BaGeSi3O9 (space group Ama2); r²SCAN; enthalpy of formation: -2.83 eV/atom